DFT results

Compound	Symmetry	Case	Theory	Remark	Formation energy [eV per atom]	measured
tetragonal Nb1 O4 Zr1	No. 115	-	MS2	doubtful: it includes the strain energy of another functional's geometry	-2.95	-
Sr2TiMoS6	I4/m	-	PW91	-	-1.48	-
rhombohedral N4 Nb2 Ta1 Ti1	No. 166	-	MACE-MPA-0 (machine-learned potential)	-	-1.18	-
tetragonal Cd1 Mn1 S2	No. 122	-	SevenNet-0 (machine-learned potential)	-	-0.61	-
monoclinic Se1 Sn5 Te4	No. 12	-	revPBE	-	-0.34	-
cubic Ca1 K1 Nb1 O6 Zr1	No. 216	-	GGA-PBEsol	-	-2.93	-
tetragonal Al5 Pt1	No. 123	-	MACE-MPA-0 (machine-learned potential)	-	-0.32	-
tetragonal Ag2 Au4 Ni1 Pt1	No. 123	-	r²SCAN	doubtful: it includes the strain energy of another functional's geometry	0.05	-
tetragonal Nb1 O6 Sr2 Ti1	No. 87	-	GGA-PBE	-	-3.01	-
monoclinic C1 Ge3	No. 11	-	MS2	doubtful: it includes the strain energy of another functional's geometry	0.84	-
rhombohedral Bi2 Ge1 Te4	No. 166	-	rev-vdW-DF2	-	-0.19	formation enthalpy = -149.8 kJ/mol (298 K, EMF)
Mg3Zn5O8	Pm	Pm order with 42% unlike pairs	SevenNet-l3i5 (machine-learned potential)	-	-1.89	-
orthorhombic Al2 As2 In1 Sb1	No. 44	-	PBE+D3(BJ)	doubtful: it includes the strain energy of another functional's geometry	-0.22	-
rhombohedral Bi1 In2 La1 O6	No. 155	-	r²SCAN	doubtful: it includes the strain energy of another functional's geometry	-2.14	-
W3MoO12	P4	-	GGA-PBE	-	-2.10	-
rhombohedral As1 N1 Sn1 Zn1	No. 160	-	PET-OMAD-S (machine-learned potential)	-	0.15	-
trigonal Al2 As6 Ga3 In1	No. 156	-	r²SCAN	-	-0.48	-
cubic Ni2 Ru1 Sn1	No. 225	-	GGA-PBEsol	doubtful: it includes the strain energy of another functional's geometry	0.13	-
L12 NiPt3	Pm-3m	-	AM05	doubtful: it includes the strain energy of another functional's geometry	-0.03	-
trigonal Cd1 Hg1 S1 Se1	No. 156	-	r²SCAN	doubtful: it includes the strain energy of another functional's geometry	-0.47	-
monoclinic B7 Ga1 N6 P2	No. 8	-	PBE+D3(BJ)	-	-0.43	-
monoclinic Cl4 Cu1 Sb1	No. 10	-	DFT-LDA	-	-0.83	-
orthorhombic Cd1 Mg1 S4 Zn2	No. 38	-	GGA-PBEsol	-	-0.90	-
rhombohedral As1 Ga7 Sb6	No. 160	-	MS2	doubtful: it includes the strain energy of another functional's geometry	-0.13	-